We ran r2SCAN-D4//ωB97X-D3(BJ) on the homogeneous gas-phase protolytic reaction between Ga(CH3)F2 and HF producing GaF3 and CH4 and found that its enthalpy of reaction at 298 K is -61.1 kJ mol⁻¹.
We ran DFT-r2SCAN on B in an interstitial position (B_i) in cubic zirconium monocarbide (Fm-3m) (energetically preferred site, B with 3 C and 1 Zr neighbors) and found that its minimum B-C distance is 1.70 Å, its minimum B-Zr distance is 2.13 Å and its B offset from the nearest ideal Zr position is 1.71 Å.
We ran HSE06 on r2SCAN geometries on an extra Ga atom in amorphous Y2O3 (mean over cells' lowest sites) (remark: not checked against measurements; a learned potential made the glass; a charge between them is left out, as it didn't stay on the guest) and found that its (3+/1+) thermodynamic transition level above the valence band edge is 3.48 eV.
When breaking of the Si-Si bond in SiH2(NH2)-SiH3 by HF in water (silicon-rich nitride modelled as a cluster) (associative pathway, 3 additional explicit waters, etchant concentration 1 mol/L) is calculated with ωB97M-V/C-PCM//B3LYP-D4 (remark: this method missed its lab check; in ωB97M-V/SMD it lies below a neighboring minimum, so is no barrier from that side), the free energy of TS4 (2 hydrogen transfers) relative to the isolated reactants at 25 °C is 22.4 kJ mol⁻¹.
We ran DFT-PBEsol on a 5-atom Bi cluster on Si(111), with one CH3 on each top Si atom (lowest form found, unreacted with the surface) (remark: the same calculation in r2SCAN+rVV10 missed its lab check) and found that its binding energy per atom relative to isolated adatoms (positive = bound) is 2.23 eV, its detachment energy of one atom to an isolated adatom is 1.64 eV, its mean adsorption energy per atom relative to free atoms (positive = exothermic) is 2.28 eV and its fragmentation energy, N → 3 + 2 atoms, both fragments adsorbed is 2.60 eV.
When an O vacancy with added H (charge +3; 4.7 Å into the amorphous Al2O3 from the interface; nearest its centre are H at 0.0 Å, O at 1.0 Å and O at 2.1 Å) in a stack of amorphous Al2O3 on amorphous In3GaZn2O8 is calculated with PBEsol on HSE06 geometries (remark: atoms' shifts narrowly missed their lab check; one small model of the interface; includes a wider rearrangement of the stack; atoms move off their sites; the passivant doesn't stay bonded at the defect), the Al 2p ΔBE due to the defect (initial state, single atom, r = 3.3 Å from the defect centre) is 0.54 eV, the Al 2p ΔBE due to the defect (initial state, single atom, r = 3.4 Å from the defect centre) is 0.39 eV and the O 1s ΔBE due to the defect (initial state, single atom, r = 3.4 Å from the defect centre) is 0.38 eV.
We ran harmonic transition-state theory on optB88-vdW//rev-vdW-DF2 on the reaction Rh(EtCp)(chd)* + O* → Rh(chd)* + cyclo[C(CH2CH3)(O)CHCHCHCH]* on Rh(111) precovered with 7.6 O per nm² (1.57 nm² cell, chd: 1,3-cyclohexadiene) (remark: the same calculation in rev-vdW-DF2 missed its lab check on clean surfaces' barriers; the layer rearranges into a lower form than its reference; includes a transfer of charge that depends on the cell, and is probably overstated; the layer has a lower arrangement that the search missed; the layer rearranges into a higher form than its reference, and a lower one may exist; the search may have missed a lower arrangement of the layer; the path may rise further; only an estimate, as no saddle converged; may be too fast, as any rise to the separated fragments isn't counted) and found that its log10 k_fwd (s⁻¹ per site, unit coverages) at 200 °C is -6.0, its log10 k_fwd (s⁻¹ per site, unit coverages) at 300 °C is -2.8 and its log10 k_fwd (s⁻¹ per site, unit coverages) at 400 °C is -0.6.
When the vacancy–O complex (V_Ga–O_P) in zinc-blende gallium(III) phosphide (F-43m) (charge -1, spin 1/2, about C1 symmetry, nucleus: P with 3 Ga at 2.33 to 2.37 Å, with the most spin) is calculated with DFT-HSE06 (remark: the isotropic part lacks core polarization), the ³¹P A-tensor principal component of least magnitude is 396 MHz, the intermediate-magnitude principal value of the ³¹P hyperfine tensor is 400 MHz and the ³¹P A-tensor principal component of greatest magnitude is 809 MHz.
We ran r2SCAN+rVV10 on Si0.5Ge0.5(100)-(2×1), with one H on each dimer atom, after adsorbing 3.3 HCl per nm² (1.23 nm² cell) (remark: a rebuilt layer, which a real surface needn't reach; from a provisional projection; one random arrangement of the alloy) and found that its average ICOHP of the Cl-Si bonds for added Cl coordinated to 1 Si is -7.23 eV.
When an O vacancy near the interface of amorphous Al2O3 on monolayer WSe2 (3.2 Å into the amorphous Al2O3 from interface 1, total charge +1, reaction: H in the O vacancy → the vacancy + H on a nearby anion) is calculated with r2SCAN+rVV10 (remark: one path at one site in one model; an end point may not be fully relaxed; may include a change elsewhere in the stack; not checked against measurements), the reaction energy ΔE_r (E_FS − E_IS) is 2.34 eV.
When a Cl atom (in ClMoO2; bonded to Mo) of the adsorbed product of the step MoO2Cl2 → MoO2Cl* + Cl* on Mo(110), with half a layer of O in threefold hollows (2×1) (coverage 0.89 per nm²) is calculated with r2SCAN on r2SCAN+rVV10 geometries (remark: the product may have lower forms), the ground-state Bader charge of Cl is -0.49 e, the final-state Bader charge of Cl, including the core-hole charge is 0.04 e and the screening electrons gained by the adsorbate with the core hole (Bader count, which overstates charge transfer) is 0.79.
We ran DFT-HSE06 on the Al–Al complex (Al_B–Al_B) in hexagonal boron nitride (at the measured lattice, charge +1, spin 1/2, about C2 symmetry, nucleus: Al with 4 N at 1.75 to 2.02 Å, part of the defect, 1.8 Å from the atom with the most spin, mean of 2 alike) and found that its e²qQ/h of ²⁷Al is -12.7 MHz, its EFG asymmetry parameter η is 0.50, its Voronoi spin population of the atom is 0.001 electrons, its atomic s spin population ρ_s (PAW sphere) is -0.004 electrons, its N_p↑ − N_p↓ in the atom's PAW sphere is -0.002 electrons and its atomic d spin population ρ_d (PAW sphere) is 0.009 electrons.
When a Cl atom (in Cl4Ta; bonded to Ta; Cl-Ta 2.42 Å) of reacted TaCl5 (split into Cl4Ta (on O and Zn) and Cl (on Zn)) on hydroxylated wurtzite ZnO(0001), with 5.6 bridging OH per nm² (coverage 0.92 per nm²) is calculated with r2SCAN+rVV10 (remark: the slab has an unscreened polarization field; other products may be lower), the height above the topmost non-hydrogen atom of the adsorbate-free surface is 3.3 Å.
We ran rev-vdW-DF2//r2SCAN+rVV10 on HBr adsorption on fluorinated bixbyite Y2O3(111), F coverage 9.3 nm⁻² (adsorbed as the whole molecule, 0.52 per square nanometre) (remark: not checked against measurements; partly dissociated, with a bond stretched by over 18%; one of several forms of this termination; at best metastable, as a reacted form is lower in r2SCAN+rVV10; a bond of the surface opens) and found that its adsorption energy E_ads (negative = exothermic) is -0.39 eV.
When an N atom (bonded to 3 H, and to Hf of the surface; donating an H bond to O) of intact adsorbed NH3 on bare monoclinic HfO2(001) (coverage 0.95 per nm²) is calculated with PBEsol ΔSCF on r2SCAN+rVV10 geometries (remark: not checked against measurements; the surface is metastable, as it has a lower form), the ΔBE(N 1s) vs. gas-phase NH3 (reference N bonded to 3 H) is 0.41 eV.
When C2H5(ads) → C2H4(ads) + H(ads) on Al/Cu-terminated η2-CuAl(001) in the b < c < a axis setting is calculated with r2SCAN+rVV10//rev-vdW-DF2 (remark: not checked against measurements), the ΔE_rxn (species adsorbed separately) is 0.28 eV.
We ran DFT-r2SCAN on Nb at the Zn position (Nb_Zn) in cubic ordered Mg0.25Zn0.75Se (P-43m) (alloy with an ordered atomic arrangement) (remark: the spin is unsure) and found that its number of unpaired electrons per defect of charge +3 is 0.0, its number of unpaired electrons per defect of charge +2 is 1, its number of unpaired electrons per defect of charge +1 is 2, its number of unpaired electrons per defect of charge 0 is 3, its m_loc(Nb), q = +2, PAW-sphere projection is 0.76 Bohr magnetons and its m_loc(Nb), q = +1, PAW-sphere projection is 1.45 Bohr magnetons.
When the Si–Mg complex (Si_C–Mg_Si) in 4H-silicon carbide (4H polytype, charge -1, spin 1/2, on the quasi-cubic site of C and the quasi-cubic site of Si, about C3v symmetry, nucleus: Si with 4 C at 1.90 to 1.91 Å, 3.26 Å from the atom with the most spin) is calculated with r2SCAN on HSE06 geometries (remark: the isotropic part lacks core polarization), the isotropic hyperfine constant a(²⁹Si) is -24.4 MHz and the A_dip(²⁹Si) (A∥ = A_iso + 2A_dip) is -0.17 MHz.
When a self-supporting film (orientation (100), thickness 0.22 nm) of cubic tantalum mononitride (Fm-3m) (1 monolayer) is calculated with RPBE on rescaled r2SCAN geometries (remark: this method missed its lab check on elements' work functions), the workfunction ϕ is 4.04 eV.
We ran r2SCAN+rVV10 on rescaled rev-vdW-DF2 geometries on migration of the H atom deeper into TaSi2 at its Si-terminated (10-12) surface (H overlayer of areal density 9.8 nm⁻² (10 atoms per cell), most weakly held atom penetrating from its optimal site no more than 2.15 Å beneath the surface to its optimal site 2.15 to 4.3 Å beneath it, remainder left adsorbed) (remark: not checked against measurements; metastable, as a structure with another adatom moved lies lower; the saddle leads to a state with another adatom moved; not the effective barrier, as the route passes a lower minimum that would trap the atom) and found that its transition-state energy relative to the initial state, excluding zero-point energy is 0.51 eV.
When Sb on La's site in hexagonal La2O3 (P-3m1) (charge -1, spin 1/2, about Cs symmetry, nucleus: Sb with 3 O at 2.04 to 2.17 Å, part of the defect and with the most spin) is calculated with DFT-HSE06 (remark: this charge is never the stable one), the electric quadrupole coupling eQV_zz/h of the antimony-121 nucleus is 581 MHz, the EFG asymmetry parameter η is 0.27, the Voronoi spin population of the atom is 0.471 electrons, the atomic s spin population ρ_s (PAW sphere) is 0.013 electrons, the N_p↑ − N_p↓ in the atom's PAW sphere is 0.263 electrons and the atomic d spin population ρ_d (PAW sphere) is 0.012 electrons.
When the Mg–Al complex (Mg_Ti–Al_Ti) in rutile titania (charge 0, spin 1/2, about C1 symmetry, nucleus: Mg with 6 O at 1.99 to 2.29 Å, part of the defect, 2.98 Å from the atom with the most spin) is calculated with DFT-HSE06 (remark: a lower, rearranged state exists), the ²⁵Mg quadrupolar coupling constant C_Q is 8.68 MHz, the EFG asymmetry parameter η is 0.24, the Voronoi spin population of the atom is 0.006 electrons, the N_p↑ − N_p↓ in the atom's PAW sphere is 0.001 electrons and the atomic d spin population ρ_d (PAW sphere) is 0.001 electrons.
We ran RPBE on cubic barium fluoride (Fm-3m) (fluorite lattice, pulled along [100], free to deform laterally and in shear) and found that its true tensile stress at 15% strain is 9.77 GPa.
We ran r2SCAN+rVV10 on a single Al adatom on bare InAs(110) (remark: this method missed its lab check on barriers; a lower site may have been missed; the adatom is metastable, as it's lower once it enters or rearranges the surface) and found that its adatom migration barrier for hopping in the most favourable direction is 0.355 eV and its hopping barrier in the direction with the second-lowest diffusion barrier is 0.681 eV.